Simulation summary

[r2SCAN meta-GGA] amorphous In-Ga-Zn oxide (In:Ga:Zn = 1:2:1), Zn atom (neighbours O at 1.94, 1.94 and 1.96 Å; H at 1.74 Å; nearest metal Zn at 3.14 Å; 1.74 Å from the defect) at an O vacancy holding one H (charge +1; as H on metal; the missing O was bonded to 1 In, 2 Ga and 1 Zn; nearest metals Zn at 1.9 Å, In at 2.0 Å, Ga at 2.4 Å, Ga at 2.9 Å and Ga at 3.2 Å) (remark: not checked against measurements; a learned potential made the glass; includes a lasting rearrangement of the glass; without the cell's charged background, about 0.2 eV higher per unit of positive charge; with the core hole its sign may differ): initial-state Zn 1s binding-energy shift (relative to its element's mean in the defect-free film) = 0.04 eV, initial-state Zn 1s binding-energy shift (relative to the same atom without the defect) = 0.47 eV
[r2SCAN meta-GGA] In-Ga-Zn oxide (amorphous, 3:1:1 metal atomic ratio), Zn atom (bonded to 5 O; 2.55 Å from the defect) at interstitial H (charge +1; as a hydroxyl; nearest metals Zn at 2.5 Å, In at 2.7 Å, Zn at 2.7 Å, In at 2.8 Å and Zn at 2.8 Å) (remark: not checked against measurements; a learned potential made the glass; without the cell's charged background, about 0.2 eV higher per unit of positive charge; with the core hole its sign may differ): initial-state Zn 1s binding-energy shift (relative to its element's mean in the defect-free film) = -0.27 eV, initial-state Zn 1s binding-energy shift (relative to the same atom without the defect) = 0.01 eV
[r2SCAN meta-GGA] In-Ga-Zn oxide (amorphous, 1:1:4 metal atomic ratio), Zn atom (bonded to 4 O; 3.93 Å from the defect) at interstitial H (charge -1; as H on metal; nearest metals Ga at 1.6 Å, Zn at 2.6 Å, Zn at 2.9 Å, Zn at 3.0 Å and Zn at 3.0 Å) (remark: not checked against measurements; a learned potential made the glass; usually not the lowest form at this charge; without the cell's charged background, about 0.2 eV higher per unit of positive charge; with the core hole its sign may differ): initial-state Zn 1s binding-energy shift (relative to its element's mean in the defect-free film) = -0.30 eV, initial-state Zn 1s binding-energy shift (relative to the same atom without the defect) = -0.03 eV
[r2SCAN meta-GGA] low-density amorphous InGaZnO4 (5.24 g/cm³), Zn atom (bonded to 4 O; 3.40 Å from the defect) at an O vacancy (charge +2; the missing O was bonded to 1 In, 1 Ga and 1 Zn; nearest metals In at 2.6 Å, Zn at 2.9 Å and Zn at 3.4 Å) (remark: not checked against measurements; a learned potential made the glass; includes a lasting rearrangement of the glass; without the cell's charged background, about 0.2 eV higher per unit of positive charge; with the core hole its sign may differ): initial-state Zn 1s binding-energy shift (relative to its element's mean in the defect-free film) = 0.12 eV, initial-state Zn 1s binding-energy shift (relative to the same atom without the defect) = 0.21 eV
[r2SCAN meta-GGA] amorphous In-Ga-Zn oxide (In:Ga:Zn = 1:1:2), Zn atom (neighbours O at 1.81, 1.89 and 2.21 Å; H at 1.75 Å; nearest metal Ga at 2.73 Å; 1.75 Å from the defect) at an O vacancy holding two H (charge +2; as one H on metal and a hydroxyl; the missing O was bonded to 1 In and 3 Zn; nearest metals Zn at 2.0 Å, Zn at 2.0 Å, In at 2.1 Å, Zn at 2.4 Å and Zn at 3.6 Å) (remark: not checked against measurements; a learned potential made the glass; without the cell's charged background, about 0.2 eV higher per unit of positive charge; with the core hole its sign may differ): initial-state Zn 1s binding-energy shift (relative to its element's mean in the defect-free film) = 0.76 eV, initial-state Zn 1s binding-energy shift (relative to the same atom without the defect) = 0.98 eV
[r2SCAN meta-GGA] a-GaZnO (Ga:Zn = 1:5), Zn atom (bonded to 4 O; 3.82 Å from the defect) at interstitial H (charge -1; as a hydroxyl; nearest metals Zn at 2.5 Å, Zn at 2.6 Å, Zn at 2.7 Å, Zn at 3.0 Å and Zn at 3.0 Å) (remark: not checked against measurements; a learned potential made the glass; it may ionize in a larger cell; metals trap two of the electrons, and in HSE06 such forms are almost never as stable as charge +1; without the cell's charged background, about 0.2 eV higher per unit of positive charge; with the core hole its sign may differ): initial-state Zn 1s binding-energy shift (relative to its element's mean in the defect-free film) = -0.07 eV, initial-state Zn 1s binding-energy shift (relative to the same atom without the defect) = 0.08 eV
[r2SCAN meta-GGA] a-InZnO (In:Zn = 1:5), Zn atom (bonded to 5 O; 3.98 Å from the defect) at an O vacancy holding one H (charge +1; as H on metal; the missing O was bonded to 1 In and 4 Zn; nearest metals Zn at 1.8 Å, Zn at 2.2 Å, In at 2.2 Å, Zn at 2.6 Å and Zn at 2.7 Å) (remark: not checked against measurements; a learned potential made the glass; without the cell's charged background, about 0.2 eV higher per unit of positive charge; with the core hole its sign may differ): initial-state Zn 1s binding-energy shift (relative to its element's mean in the defect-free film) = 0.20 eV, initial-state Zn 1s binding-energy shift (relative to the same atom without the defect) = 0.12 eV
[r2SCAN meta-GGA] In-Ga-Zn oxide (amorphous, 2:1:2 metal atomic ratio), Zn atom (bonded to 4 O; 3.88 Å from the defect) at an O vacancy (charge 0; the missing O was bonded to 3 In and 1 Ga; nearest metals Ga at 1.6 Å, In at 1.9 Å, In at 2.4 Å, In at 2.4 Å and Ga at 3.5 Å) (remark: not checked against measurements; a learned potential made the glass; with the core hole its sign may differ): initial-state Zn 1s binding-energy shift (relative to its element's mean in the defect-free film) = 0.42 eV, initial-state Zn 1s binding-energy shift (relative to the same atom without the defect) = 0.08 eV
[r2SCAN meta-GGA] In-Ga-Zn oxide (amorphous, 4:2:3 metal atomic ratio), Zn atom (bonded to 4 O; 3.75 Å from the defect) at interstitial H (charge +1; as a hydroxyl; nearest metals In at 2.6 Å, In at 2.6 Å, In at 2.7 Å, Ga at 2.8 Å and In at 3.0 Å) (remark: not checked against measurements; a learned potential made the glass; without the cell's charged background, about 0.2 eV higher per unit of positive charge; with the core hole its sign may differ): initial-state Zn 1s binding-energy shift (relative to its element's mean in the defect-free film) = 0.30 eV, initial-state Zn 1s binding-energy shift (relative to the same atom without the defect) = 0.06 eV
[r2SCAN meta-GGA] a-GaZnO (Ga:Zn = 1:2), Zn atom (bonded to 4 O; 3.25 Å from the defect) at interstitial H (charge -1; as H on metal; nearest metals Zn at 1.7 Å, Zn at 1.7 Å, Zn at 2.8 Å, Ga at 2.8 Å and Zn at 3.1 Å) (remark: not checked against measurements; a learned potential made the glass; usually not the lowest form at this charge; without the cell's charged background, about 0.2 eV higher per unit of positive charge; with the core hole its sign may differ): initial-state Zn 1s binding-energy shift (relative to its element's mean in the defect-free film) = -0.12 eV, initial-state Zn 1s binding-energy shift (relative to the same atom without the defect) = -0.07 eV
[r2SCAN meta-GGA] In-Ga-Zn oxide (amorphous, 2:1:1 metal atomic ratio), Zn atom (bonded to 4 O; 2.72 Å from the defect) at an O vacancy (charge +2; the missing O was bonded to 3 In; nearest metals In at 2.2 Å, In at 2.5 Å, Ga at 2.7 Å, Zn at 2.7 Å and Zn at 2.8 Å) (remark: not checked against measurements; a learned potential made the glass; includes a lasting rearrangement of the glass; without the cell's charged background, about 0.2 eV higher per unit of positive charge; with the core hole its sign may differ): initial-state Zn 1s binding-energy shift (relative to its element's mean in the defect-free film) = -0.07 eV, initial-state Zn 1s binding-energy shift (relative to the same atom without the defect) = -0.02 eV
[r2SCAN meta-GGA] a-InZnO (In:Zn = 1:3), Zn atom (bonded to 4 O; to 5 O without the defect; 2.59 Å from the defect) at an O vacancy (charge 0; the missing O was bonded to 2 In and 2 Zn; nearest metals Zn at 1.5 Å, In at 1.9 Å, In at 2.4 Å, Zn at 2.6 Å and Zn at 3.0 Å) (remark: not checked against measurements; a learned potential made the glass; it may ionize in a larger cell; includes a lasting rearrangement of the glass; with the core hole its sign may differ): initial-state Zn 1s binding-energy shift (relative to its element's mean in the defect-free film) = -0.09 eV, initial-state Zn 1s binding-energy shift (relative to the same atom without the defect) = 0.20 eV
[r2SCAN meta-GGA] In-Ga-Zn oxide (amorphous, 1:3:2 metal atomic ratio), Zn atom (bonded to 4 O; 2.45 Å from the defect) at interstitial H (charge +1; as a hydroxyl; nearest metals Zn at 2.4 Å, Zn at 2.5 Å, In at 2.6 Å, Ga at 2.6 Å and In at 2.7 Å) (remark: not checked against measurements; a learned potential made the glass; without the cell's charged background, about 0.2 eV higher per unit of positive charge; with the core hole its sign may differ): initial-state Zn 1s binding-energy shift (relative to its element's mean in the defect-free film) = -0.39 eV, initial-state Zn 1s binding-energy shift (relative to the same atom without the defect) = 0.07 eV
[r2SCAN meta-GGA] a-GaZnO (Ga:Zn = 5:1), Zn atom (neighbours O at 1.90, 1.91 and 1.99 Å; nearest metal Zn at 2.94 Å; 2.82 Å from the defect) at interstitial H (charge +1; as a hydroxyl; nearest metals Zn at 2.4 Å, Ga at 2.6 Å, Ga at 2.6 Å, Zn at 2.8 Å and Zn at 2.8 Å) (remark: not checked against measurements; a learned potential made the glass; without the cell's charged background, about 0.2 eV higher per unit of positive charge; with the core hole its sign may differ): initial-state Zn 1s binding-energy shift (relative to its element's mean in the defect-free film) = 0.67 eV, initial-state Zn 1s binding-energy shift (relative to the same atom without the defect) = 0.55 eV
[r2SCAN meta-GGA] In-Ga-Zn oxide (amorphous, 2:1:3 metal atomic ratio), Zn atom (bonded to 4 O and 1 H; to 4 O without the defect; 1.99 Å from the defect) at interstitial H (charge -1; as H on metal; nearest metals Ga at 1.7 Å, Zn at 2.0 Å, Zn at 2.4 Å, Zn at 2.8 Å and Zn at 3.2 Å) (remark: not checked against measurements; a learned potential made the glass; usually not the lowest form at this charge; without the cell's charged background, about 0.2 eV higher per unit of positive charge; with the core hole its sign may differ): initial-state Zn 1s binding-energy shift (relative to its element's mean in the defect-free film) = -0.22 eV, initial-state Zn 1s binding-energy shift (relative to the same atom without the defect) = -0.07 eV
[r2SCAN meta-GGA] In-Ga-Zn oxide (amorphous, 3:1:2 metal atomic ratio), Zn atom (bonded to 4 O; 3.55 Å from the defect) at an O vacancy (charge 0; the missing O was bonded to 2 In and 1 Ga; nearest metals In at 1.5 Å, In at 1.6 Å, Ga at 2.9 Å, Ga at 3.1 Å and In at 3.4 Å) (remark: not checked against measurements; a learned potential made the glass; it may ionize in a larger cell; includes a lasting rearrangement of the glass; with the core hole its sign may differ): initial-state Zn 1s binding-energy shift (relative to its element's mean in the defect-free film) = -0.33 eV, initial-state Zn 1s binding-energy shift (relative to the same atom without the defect) = -0.34 eV